Simulation summary

Formula; Space group; Method; Result; measured
Cs2NaBiBr6; No. 87; r2SCAN+rVV10; "density 4.48 g/cm^3; ΔE vs. competing phases 5 meV per atom; cohesive energy per atom 2.98 eV/atom"; -
NaLiTa2O4; R3m; r2SCAN; "density 9.23 g/cm^3; ΔE vs. competing phases 38 meV per atom; cohesive energy per atom 6.23 eV/atom"; -
In3PbBi; No. 107; r2SCAN; "density 7.45 g/cm^3; cohesive energy per atom 2.30 eV/atom; Fermi-level density of states 0.442 per eV per atom"; -
BaNi9P5; No. 194; r2SCAN; "density 6.96 g/cm^3; ΔE vs. competing phases -36 meV per atom; cohesive energy per atom 4.77 eV/atom; Fermi-level density of states 0.55 per eV per atom"; -
ErNbO4; I41/a; r2SCAN; "density 7.45 g/cm^3; ΔE vs. competing phases -105 meV per atom"; -
K4Hf3Se14; C2/c; r2SCAN+rVV10; "density 5.02 g/cm^3; ΔE vs. competing phases -20 meV per atom; cohesive energy per atom 4.08 eV/atom"; -
Pt5HgSi; No. 123; r2SCAN; "density 17.79 g/cm^3; ΔE vs. competing phases 32 meV per atom; cohesive energy per atom 5.12 eV/atom; Fermi-level density of states 0.63 per eV per atom"; -
half-Heusler HfOsTe; -; rev-vdW-DF2; "density 13.12 g/cm^3; Fermi-level density of states 0.083 per eV per atom"; -
CaAuAl; No. 62; r2SCAN; "density 6.88 g/cm^3; ΔE vs. competing phases -48 meV per atom; cohesive energy per atom 3.78 eV/atom; Fermi-level density of states 0.33 per eV per atom"; -
CaO2; Pa-3; r2SCAN; "density 3.02 g/cm^3; cohesive energy per atom 4.68 eV/atom"; CaO2 (I4/mmm): density = 3.23 g/cm³
thallium metaniobate; No. 148; r2SCAN+U+rVV10; "density 6.73 g/cm^3; ΔE vs. competing phases 22 meV per atom"; -
beryllium diphosphate; No. 5; r2SCAN+rVV10; "density 2.49 g/cm^3; cohesive energy per atom 5.82 eV/atom"; -
lead bromoiodide; No. 11; rev-vdW-DF2; "density 5.88 g/cm^3; ΔE vs. competing phases 17 meV per atom"; -
AuPbBi; F-43m; r2SCAN; "density 11.84 g/cm^3; ΔE vs. competing phases 28 meV per atom; cohesive energy per atom 2.88 eV/atom; Fermi-level density of states 0.34 per eV per atom"; -
GeSiCl; No. 164; r2SCAN+rVV10; "density 3.11 g/cm^3; ΔE vs. competing phases 69 meV per atom; cohesive energy per atom 3.95 eV/atom"; -
sodium bismuth tetrafluoride; No. 143; r2SCAN; "density 6.50 g/cm^3; ΔE vs. competing phases -24 meV per atom; cohesive energy per atom 3.91 eV/atom"; -